HSEsol run on (010)-oriented La5BaSb6 surface (No. 12), 20.8 Å film (remark: doubtful: the cells may differ in a second way, such as a distortion that only some of them made, so their differences needn't come from the stated change) finished: electron work function = 3.53 eV
DFT (PBEsol) run on (110)-oriented CuFe2Hf3 surface (No. 123), 10.9 Å film finished: electron work function = 4.22 eV
vdW-DF3-opt2 run on ordered Sc2In0.5Al0.5, (11-20)-cut slab, about 7 Å thick, with Ge for the outermost Al finished: electron work function = 3.88 eV
vdW-DF-C09 run on Hf3Zr2S8Te2 (Cm), sheet, 2 layers finished: electron work function = 5.23 eV
v2-sregTM run on (0001)-oriented Mo5Ta2 surface (No. 166), 6.4 Å film finished: electron work function = 4.05 eV
hybrid DFT (HSE06) run on (100)-oriented PdVNb6 surface (No. 139), 11.4 Å film finished: electron work function = 4.39 eV
DFT (PBEsol) run on (11-20)-oriented Zr4C2TeSe surface (No. 187), 8.7 Å film finished: electron work function = 3.70 eV
SG4 run on Y8RuCu2 (C2/m), (110) surface, 9.6 Å film finished: electron work function = 2.90 eV
DFT (r2SCAN) run on BaAs3 (P21/c), (010) surface, 15.7 Å film finished: electron work function = 3.95 eV
HSE03 run on (110)-oriented RuO2 surface (No. 12), 9.0 Å film finished: electron work function = 4.88 eV; vs lab value: RuO2 (P42/mnm): work function 4.9 eV
BEEF-vdW run on CoCu5Sn6 (R-3), (11-20) surface, 3.5 Å film (remark: doubtful) finished: electron work function = 4.46 eV
DFT (r2SCAN) run on NiSc2As, (010)-cut slab, about 9 Å thick (on the ordered crystal's own axes), with Au for the outermost Ni finished: electron work function = 4.01 eV
HISS run on LaRhIn2 (Cmcm), (001) surface, 15.8 Å film finished: electron work function = 4.05 eV
DFT (r2SCAN) run on (11-20)-oriented TaHf2C2N surface (No. 156), 6.4 Å film finished: electron work function = 3.51 eV
hybrid DFT (HSE06) run on (100)-oriented Ag3Mg4 surface (No. 139), 6.6 Å film finished: electron work function = 3.35 eV
r²SCAN+D3(BJ) run on (100)-oriented Zn2AgMg surface (No. 119), 8.2 Å film finished: electron work function = 4.00 eV